Simulation summary

crystal & symmetry & system & functional & remark & result \\
\hline
TiC & Fm$\bar{3}$m, cubic & solute Pt atoms, rich limits from the elemental reference phases or the onset of spontaneous vacancy formation, neglecting secondary compound phases & PBEsol on r2SCAN geometries & the same calculation in r2SCAN missed its lab check & equilibrium activation energy Q for diffusion via C vacancies in the Ti-rich limit, measured from its lowest-energy site 3.27 eV; equilibrium activation energy Q for diffusion via C vacancies in the C-rich limit, measured from its lowest-energy site 5.28 eV \\
underdense amorphous InGaZnO$_4$ of density 5.24 g/cm³ & - & In atom (bonded to 6 O; to 5 O without the defect; 2.72 Å from the defect) at interstitial H (charge +1; as a hydroxyl; nearest metals Zn at 2.4 Å, Zn at 2.4 Å, In at 2.7 Å, In at 2.7 Å and In at 2.7 Å) & DFT-r2SCAN & not checked against measurements; a learned potential made the glass; without the cell's charged background, about 0.2 eV higher per unit of positive charge; with the core hole its sign may differ & initial-state ΔBE(In 1s) vs. the In mean in the defect-free film -0.28 eV; initial-state In 1s core-level binding energy shift relative to the same atom in the defect-free structure 0.16 eV \\
interstitially incorporated Ir in amorphous Ru$_{50}$Ta$_{50}$ & - & largest interstitial voids as initial sites, relaxed, arithmetic mean over sites & DFT-r2SCAN & a learned potential made the glass & q$_{Bader}$(Ir) at the energy minimum -1.28 e; V$_{Bader}$(Ir) at the energy minimum 19.0 Å³; m_Ir at the local minimum 0.0 μB; first-neighbour distance of the Ir atom at its local energy minimum 2.52 Å \\
amorphous gallium-zinc oxide (2:1 Ga:Zn) & - & O atom (bonded to 3 Ga at 1.83 to 2.03 Å), defect-free quenched configuration #2 & LAK on r2SCAN geometries & such values missed their lab check; a learned potential made the glass & C_Q (e²qQ/h) of ¹⁷O 5.80 MHz \\
gas-phase reaction Ru(C6H6)(chd) → Ru(C6H6) + chd & - & chd: 1,3-cyclohexadiene & r2SCAN-D4//PBE0-D3(BJ) & not checked against measurements & DH_298 (bond dissociation enthalpy) 357.1 kJ mol⁻¹ \\
the gas-phase dissociative ionization e⁻ + ZrHCl3 → ZrHCl2⁺ + Cl + 2 e⁻ & - & - & CCSD(T)//ωB97X-D3(BJ) & not checked against measurements & thermochemical onset at 0 K 12.75 eV \\
amorphous Al2O3 with 7.2 OH per nm² & - & Al atom (bonded to 3 C, and to O of the surface) of intact adsorbed AlEt3, coverage 0.90 per nm² & r2SCAN+rVV10 & one small patch, and a learned potential made the glass; the surface is metastable, as it has a lower form & shortest Al–C bond 1.99 Å; largest bonded Al–C distance 2.02 Å; adsorbate–surface Al–O bond length 1.89 Å; height h above the top non-H atom of the adsorbate-free slab 0.9 Å \\
AuCd$_3$ & P6$_3$cm, hexagonal & r2SCAN-relaxed structure & DFT-PBEsol & - & ⟨v$_F$⟩ 12.0 ×10⁵ m/s \\
amorphous SiO2 with 4.1 OH per nm² & - & etch step (*O)2SiF2 + HCl(g) → (*O)SiClF2 + *OH (HCl breaking the Si-O back bond), at a site where one Si atom starts bonded to F at 1.58, F at 1.58, O at 1.59, O at 1.61 Å, 1.45 nm² cell & transition-state theory on r2SCAN+rVV10 & this method missed its lab check on barriers; one patch of a glass that a learned potential made; one site of one small amorphous model; the reference surface relaxed to a lower form; the surface is metastable, as it has a lower form & log10 of the pseudo-first-order rate constant in s⁻¹ per free site, from the gas at 1 Torr and 25 °C -15.1; log10 of the pseudo-first-order rate constant in s⁻¹ per free site, from the gas at 1 Torr and 250 °C -7.7; log10 of the pseudo-first-order rate constant in s⁻¹ per free site, from the gas at 1 Torr and 600 °C -3.7; common logarithm of the elementary-step rate constant in s⁻¹ at 25 °C, referenced to the adsorbed state -10.8; common logarithm of the elementary-step rate constant in s⁻¹ at 250 °C, referenced to the adsorbed state -1.2; common logarithm of the elementary-step rate constant in s⁻¹ at 600 °C, referenced to the adsorbed state 3.8 \\
surface-bound cyclohexa-1,3-diene on the (111) facet of Ir & - & chd: 1,3-cyclohexadiene & rev-vdW-DF2 & this method missed its lab check & binding energy to the surface (negative if bound) -2.53 eV; energy of formation from CH$_4$(g) and H$_2$(g) 4.02 eV \\
the gas-phase oxidative addition CuI + SiH2Cl2 → Cu(SiH2Cl)ClI & - & - & ωB97M-V//ωB97X-D3(BJ) & this method missed its lab check on activation energies & 298 K activation enthalpy for the triplet channel measured from the separated-reactant asymptote 221.9 kJ mol⁻¹ \\
one added water molecule (whole or as two hydroxyls) in amorphous Ga-Zn oxide (Ga:Zn = 1:5) & - & at a site beside a void where it rests at charge 0 as two hydroxyls, with O bonded to Ga at 1.83 Å, Zn at 1.89 Å, and O bonded to Zn at 1.97 Å, Zn at 2.07 Å & HSE06 (relaxed in HSE06) & a learned potential made the glass; not checked against measurements, and a related check on crystals missed; one site in one model; includes a lasting rearrangement of the glass & energy difference ΔE (two hydroxyls minus intact molecule) -0.05 eV \\
BN & F$\bar{4}$3m, cubic & As$_{\mathrm{i}}$ center, charge +3, defect conc. 1E20 cm-3, w/o free-carrier scattering & PBEsol (partly with r2SCAN force constants) + T-matrix and Boltzmann transport & the same calculation in r2SCAN missed its lab check on dopants that give free carriers; the defect's scattering is probably a little low & relative decrease in lattice thermal conductivity κ$_L$ at 300 K 74 %; defect contribution to the thermal resistivity at 300 K 3.2 m K/kW \\
reaction Sc(Me-amd)Cp2(g) + 3 Al(C2H5)3(g) → Al3Sc(s) + 12/5 CpH(g) + 9 C2H4(g) + 2 HCN(g) + 29/5 H2(g) & - & Me-amd: N,N'-dimethylacetamidinate & r2SCAN+rVV10//rev-vdW-DF2 & this method missed its lab check, putting depositions too far uphill & reaction energy (electronic) 16.04 eV; Gibbs free energy of reaction at 200 °C and 1 bar partial pressure of each gas 4.63 eV; Gibbs free energy of reaction at 300 °C and 1 bar partial pressure of each gas 2.63 eV; Gibbs free energy of reaction at 400 °C and 1 bar partial pressure of each gas 0.65 eV \\
the gas-phase dissociation Ge(SiH3) → Ge + SiH3 & - & - & r2SCAN-D4//ωB97X-D3(BJ) & not checked against measurements; an atom's spin-orbit lowering may be too small & ΔE$_{diss}$(0 K) 2.30 eV \\
the gas-phase reaction MoOF4 + SiH(NH2)3 → MoH(O)F3 + SiF(NH2)3 & - & second reactant: a molecular model of a hydride on nitride; surface modeled: silicon nitride & transition-state theory with Eckart tunneling on PBE0-D3(BJ)//ωB97X-D3(BJ) & not checked against measurements; another of the model's groups binds in the highest saddle, which may lie too low & log10 rate constant (cm3 molecule-1 s-1, 100 °C, high-P limit) -19.1; log10 rate constant (cm3 molecule-1 s-1, 200 °C, high-P limit) -18.6; log10 rate constant (cm3 molecule-1 s-1, 300 °C, high-P limit) -18.2; log10 rate constant (cm3 molecule-1 s-1, 400 °C, high-P limit) -17.9 \\
NH$_2$CH$_2$CH$_2$NH on Al/Ni-terminated NiAl(110) & - & - & r2SCAN+rVV10//rev-vdW-DF2 & the same calculation in rev-vdW-DF2 missed its lab check & ΔE$_f$ (vs. NH$_3$(g), CH$_4$(g), H$_2$(g)) 1.23 eV \\
BH$_3$* + Br* -> BH$_2$* + HBr* on Mo (111) & - & - & RPBE//rev-vdW-DF2 & not checked against measurements & ΔE of reaction with adsorbates at infinite separation 2.09 eV \\
amorphous HfO2 with 6.7 OH per nm² & - & reaction O-H* + Hf(MeCp)2Me(OMe) → O-Hf(MeCp)2Me* + MeOH (Hf(MeCp)2Me(OMe) = methoxo(methyl)bis(methylcyclopentadienyl)hafnium) at a full inhibitor layer of (dimethylamino)trimethylsilane (bound by SiMe3(NMe2) + H* → SiC3H9* + C2H7N; 2.5 per nm²), 1.19 nm² cell, gas at 10 Pa & transition-state theory on r2SCAN+rVV10 & not checked against measurements; a surface atom is drawn up, over an unknown barrier; an unconfirmed saddle; one patch of a glass that a learned potential made; with estimated vibrations & log10 of the net turnover frequency in s⁻¹ at 150 °C, neglecting competing reactions -23.1; log10 of the net turnover frequency in s⁻¹ at 250 °C, neglecting competing reactions -19.4; log10 of the net turnover frequency in s⁻¹ at 350 °C, neglecting competing reactions -17.0 \\
the reaction SiHF3* → SiF3* + H* on Si/Ti-terminated Ti5Si3(0001) & - & - & RPBE//rev-vdW-DF2 & its magnetic state may differ from rev-vdW-DF2's; the program warned about an electronic state; the barrier may be too low, as DFT didn't follow the whole path; it probably has a faster way to split & TS energy vs. gas-phase reactant -0.75 eV \\
*CH$_3$NC(CH$_3$)NCH$_2$ → *CH$_3$NC(CH$_3$)NCH + *H over Ru(10$\bar{1}$5) & - & - & harmonic transition-state theory on optB88-vdW//rev-vdW-DF2 & the same calculation in rev-vdW-DF2 missed its lab check on barriers & 200 °C forward rate constant, log10(k/s⁻¹) 4.6; 300 °C forward rate constant, log10(k/s⁻¹) 6.0; 400 °C forward rate constant, log10(k/s⁻¹) 6.9; log₁₀(k_−1/s⁻¹), reverse step, per site with θ = 1 for each reacting adsorbate, T = 300 °C 5.7; log10 of the reactive sticking coefficient at 300 °C 0.0 \\
the gas-phase dissociative ionization e⁻ + SiMe3(nBu) → SiMe3⁺ + nBu + 2 e⁻ & - & - & B2GP-PLYP-D3(BJ)//ωB97X-D3(BJ) & not checked against measurements & thermochemical onset at 0 K 9.91 eV \\
gaseous tris(dimethylamido)antimony (Sb(NMe2)3) & - & C atom (bonded to 3 H and N; one of 6 alike), isolated, in vacuum & HSE06 ΔSCF on r2SCAN+rVV10 geometries & its lab check passed, but lacked some of these elements & C 1s photoelectron peak position on a vacuum-referenced binding-energy scale calibrated with one experimental line 290.89 eV; carbon 1s core-electron binding energy shift (ΔCEBE) from C bonded to 4 H in gaseous CH$_4$ 0.05 eV \\
Si$_{40}$C$_{44}$H$_{60}$ model of a-SiC:H at 42 at% H & - & reaction Si-CH3 + H2 → Si-H + CH4 of one molecule with one Si-CH3 bond, at one 1.86 Å bond picked as typical, with the attacked Si bonded to 4 C, and the leaving C to 3 H and 1 Si at angles of 107°, 113° and 114° to the bond, at the transition state & r2SCAN+rVV10 & the glass is a bond-switching model; other bonds change too & imaginary-mode wavenumber with the rest of the host held rigid 1234 cm-1; d(Si–C) between the attacked and leaving atoms 2.19 Å; interatomic distance from the attacked Si center to the attacking H of the reacting molecule 1.71 Å; r(attacking H···transferred H) 1.00 Å; d(C_leaving–H_transferred) 1.40 Å \\